DFT results

*Ni(CH2CHCH2) → *Ni(CH2CHCH) + *H on the Ni/Si-terminated NiSi(111) facet was studied in r2SCAN+rVV10//rev-vdW-DF2 (remark: the same calculation in rev-vdW-DF2 missed its lab check; the barrier may be too low, as DFT didn't follow the whole path), where its transition-state energy relative to the adsorbed reactant equals 1.22 eV.